Computed values

* Cr-Ir compound CrIr3 (Pm-3m), point defect Nb(Ir), 8.33% Nb: r²SCAN mean density of states in a window of roughly ±0.4 eV centred on EF 0.723 states/eV per atom, degree of spin polarisation around EF 30.38 %, total spin magnetic moment of the cell 6.803 μ_B, max. atomic spin moment ms 2.546 μ_B
* tantalum niobium tungsten phosphide (Ta4NbWP6) (Imm2): optPBE-vdW mean density of states in a window of roughly ±0.4 eV centred on EF 0.244 states/eV per atom
* palladium germanide (Pd4Ge) (Cmmm), point defect V(Pd)^0 (next to 2 Ge and 9 Pd), 30-atom cell: PBEsol mean density of states in a window of roughly ±0.4 eV centred on EF 0.493 states/eV per atom
* D019 Mn3Ga (P63/mmc), Co substituting for Ga, 1 in 6: r²SCAN (remark: not the ground state) mean density of states in a window of roughly ±0.4 eV centred on EF 0.670 states/eV per atom, degree of spin polarisation around EF -46.34 %, total spin magnetic moment of the cell 67.88 μ_B, max. atomic spin moment ms 3.819 μ_B
* PdCuZnAl (P4mm), In substituting for Zn, 1 in 8: PBEsol mean density of states in a window of roughly ±0.4 eV centred on EF 0.279 states/eV per atom
* Ag-Cu compound AgCu2 (Cm): LDA mean density of states in a window of roughly ±0.4 eV centred on EF 0.290 states/eV per atom
* hafnium vanadium gallium nitride (HfV3Ga2N2) (P3m1): rVV10 mean density of states in a window of roughly ±0.4 eV centred on EF 0.696 states/eV per atom
* Ga2Al4N5As (Cm): r²SCAN+rVV10+SOC mean density of states in a window of roughly ±0.4 eV centred on EF 0.032 states/eV per atom
* CaNiGe (P4/nmm), Ga substituting for Ge, 1 in 8: r²SCAN mean density of states in a window of roughly ±0.4 eV centred on EF 0.712 states/eV per atom
* AsCuGeSe (R3m), point defect Cu(As)^0, 28-atom cell: optB86b-vdW mean density of states in a window of roughly ±0.4 eV centred on EF 0.252 states/eV per atom
* UPS (P4/nmm), Br substituting for S, 12.5% Br: PBEsol mean density of states in a window of roughly ±0.4 eV centred on EF 1.691 states/eV per atom, degree of spin polarisation around EF 62.44 %, total spin magnetic moment of the cell 16.31 μ_B, max. atomic spin moment ms 1.801 μ_B
* strontium molybdenum aluminum oxide (Sr2MoAlO6) (Fm-3m): r²SCAN mean density of states in a window of roughly ±0.4 eV centred on EF 0.282 states/eV per atom, degree of spin polarisation around EF 95.58 %, max. atomic spin moment ms 0.652 μ_B
* lanthanum copper germanide (La2Cu3Ge) (Fmmm), point defect V(Cu)^0 (site 2 of 2), 36-atom cell: r²SCAN mean density of states in a window of roughly ±0.4 eV centred on EF 0.630 states/eV per atom
* C2N3Nb3Ta2 (P3m1), point defect Se(C) (next to 6 Ta), 1 in 8: HSE12s mean density of states in a window of roughly ±0.4 eV centred on EF 0.327 states/eV per atom
* ScPdNiSi3 (C2/m), Ag substituting for Pd, 1 in 8: HSEsol mean density of states in a window of roughly ±0.4 eV centred on EF 0.303 states/eV per atom
* HfZr3N2 (Cmmm), neutral H interstitial, 24-atom cell: r²SCAN+SOC mean density of states in a window of roughly ±0.4 eV centred on EF 0.390 states/eV per atom
* BaPtGa (P213): r²SCAN mean density of states in a window of roughly ±0.4 eV centred on EF 0.579 states/eV per atom
* Nb-Mn compound Nb5Mn (P4/mmm): HSE06 mean density of states in a window of roughly ±0.4 eV centred on EF 0.798 states/eV per atom
* Sc5Se4 (I4/m), P substituting for Se, 1 in 12: r²SCAN mean density of states in a window of roughly ±0.4 eV centred on EF 0.795 states/eV per atom
* YbPdCu4 (F-43m), Ni substituting for Cu, 1 in 16: PBEsol mean density of states in a window of roughly ±0.4 eV centred on EF 2.392 states/eV per atom
* RhAl3 (P63/mmc), Ni substituting for Al (3-fold site), 1 in 24: SG4 mean density of states in a window of roughly ±0.4 eV centred on EF 0.228 states/eV per atom
* Hf2Pd3In (P-3m1): PBEsol mean density of states in a window of roughly ±0.4 eV centred on EF 0.634 states/eV per atom
* Sb5Sr8Te (I-4), point defect V(Sb)^0 (site 2 of 2), 28-atom cell: r²SCAN+SOC mean density of states in a window of roughly ±0.4 eV centred on EF 0.104 states/eV per atom
* FePt3 (P4/mmm), Nb substituting for Fe, 1 in 8: PBEsol mean density of states in a window of roughly ±0.4 eV centred on EF 0.909 states/eV per atom, degree of spin polarisation around EF -4.23 %, total spin magnetic moment of the cell 4.768 μ_B, max. atomic spin moment ms 3.330 μ_B